{"compound": "MnCo7", "space_group": "Fm-3m", "system": "at 6 GPa", "method": "r2SCAN", "remark": "doubtful", "average volume per atom [Å³ per atom]": 10.9}
{"compound": "C11H24Cl6Ga2Te2", "space_group": "#2", "method": "HSE06+D3", "average volume per atom [Å³ per atom]": 13.4}
{"compound": "InAl2As3", "space_group": "#8", "system": "Cm configuration", "method": "MACE-MPA-0+D3(BJ) (machine-learned potential)", "average volume per atom [Å³ per atom]": 24.5}
{"compound": "Ba2Ca2Ag4BiSb3", "space_group": "Cm", "method": "PBEsol", "average volume per atom [Å³ per atom]": 27.4}